According to r²SCAN, Cd2OSe (space group Cmc21, No. 36) has a formation energy from the elements of -0.90 eV per atom.
According to BEEF-vdW, Sn2CdPd3Gd3 (space group Amm2, No. 38) (remark: doubtful: it includes the strain energy of another functional's geometry) has a formation energy from the elements of -0.77 eV per atom.
At the r²SCAN+D3(BJ)-ATM+SOC level, a nanosheet of ordered SnSe1.5Te0.5 (space group Pm, No. 6) (1-layer) (remark: doubtful: it includes the strain energy of another functional's geometry) shows a formation energy from the elements of -0.27 eV per atom.
At the HSE06 level, Co2Ni2GeSi3 (space group Fmm2) (remark: doubtful: it includes the strain energy of another functional's geometry) shows a formation energy from the elements of -0.28 eV per atom.
At the PBEsol level, Al3CuMg3Ge2 (space group P-62m, No. 189) shows a formation energy from the elements of -0.19 eV per atom.
According to r²SCAN, FrK2H3 (space group P-3m1) has a formation energy from the elements of -0.24 eV per atom.
At the PBEsol level, HfTiSi (space group P-62m) shows a formation energy from the elements of -0.81 eV per atom.
At the HSE06 level, CoIrGe2 (space group Fm-3m, No. 225) (remark: doubtful: it includes the strain energy of another functional's geometry) shows a formation energy from the elements of -0.17 eV per atom.
According to MS-PBEl, Cu4Pb3CaAs4F4 (space group I4mm, No. 107) (remark: doubtful: it includes the strain energy of another functional's geometry) has a formation energy from the elements of -0.99 eV per atom.
According to r²SCAN+rVV10, Ga3Ni4Mg (space group R-3m, No. 166) has a formation energy from the elements of -0.36 eV per atom.
At the r²SCAN+rVV10 level, PbSn3ZnNi2 (space group Cm, No. 8) shows a formation energy from the elements of -0.09 eV per atom.
According to PBEsol, InScLi2Te4 (space group Fdd2, No. 43) has a formation energy from the elements of -0.83 eV per atom.